| Crystal | Case | Functional | Remark | Result |
|---|---|---|---|---|
| CH3CH2CH2 on the (10-15) surface of ruthenium | - | RPBE//rev-vdW-DF2 | the same calculation in rev-vdW-DF2 missed its lab check | formation energy (against CH4(g) and H2(g)) 2.07 eV |
| NH2NH on Br-precovered Mo(110) (5.3 Br/nm²) | slab cell with a surface area of 1.12 nm² | rev-vdW-DF2 | this method missed its lab check on clean surfaces; the layer rearranges into a higher form than its reference, and a lower one may exist | formation energy (against NH3(g) and H2(g)) 0.13 eV; change in adsorption energy from the clean surface (positive if weaker) 0.52 eV |
| O vacancy binding two H atoms in a-InGaZnO4 | site mean, EF set to the CBM, μ values = ½E(O2) and ½E(H2) | HISS | a learned potential made the glass; not checked against measurements | formation energy (charge +2) 3.61 eV |